First-principles data

Task: estimate the r2SCAN meta-GGA result for RbNaMgP2O7 (space group Cmc21).
Answer: Rb 4p orbital occupancy per atom 6.0, mean energy of the filled rubidium 4p states measured from the valence band edge -8.80 eV, P 3p orbital occupancy per atom 1.1, mean energy of the filled phosphorus 3p states measured from the valence band edge -5.02 eV, O 2p orbital occupancy per atom 5.1 and mean energy of the filled oxygen 2p states measured from the valence band edge -2.70 eV